MgTiNb2 [P4/nmm] | DFT-r2SCAN | net spin moment: 0.00 μB per atom
AuSbO2 [Cc] | r2SCAN+rVV10 | net spin moment: 0.00 μB per atom
V6SiN7 [R-3m] | DFT-r2SCAN (remark: the magnetic order is undecided) | net spin moment: 0.03 μB per atom
Sr2ZnGeS5 [Cmce] | DFT-r2SCAN | net spin moment: 0.00 μB per atom
SrGaSn5 [R3m] | DFT-r2SCAN | net spin moment: 0.00 μB per atom
strontium carbonate (SrCO3) [C2/c] | DFT-r2SCAN | net spin moment: 0.00 μB per atom
TaMo2O6 [Pna21] | r2SCAN+U | net spin moment: 0.00 μB per atom
KFeSe2 [C2/c] | DFT-r2SCAN | net spin moment: 0.00 μB per atom
RuIr11 [P-1] | DFT-r2SCAN | net spin moment: 0.00 μB per atom
CuMgFeO3 [P3m1] | r2SCAN+U | net spin moment: 0.00 μB per atom
GaHf3N5 [Pm] | DFT-r2SCAN | net spin moment: 0.00 μB per atom
Pd2Te [P-62m] | DFT-r2SCAN | net spin moment: 0.00 μB per atom